DFT results

ordered Ga0.5Al0.5As (P3m1) | GFN1-xTB (tight binding) | cell volume per atom 22.8 Å^3/atom
rhenium nitride Re3N (P-6m2) | DFT (r2SCAN) | cell volume per atom 12.2 Å^3/atom